First-principles data

Q: What does PBEsol give for Si: silicon with 2 Sn added and 3 Si removed, structure 15a9cc?
A: The net change in energy since the start is -0.41 eV.